atomic H adsorbed on Ru(0001) precovered with 1.3 chd per nm², 1.59 nm² cell, chd: 1,3-cyclohexadiene by RPBE//rev-vdW-DF2 (remark: the same calculation in rev-vdW-DF2 missed its lab check on clean surfaces; the search may have missed a lower arrangement of the layer) -> formation energy relative to H$_2$(g) -0.45 eV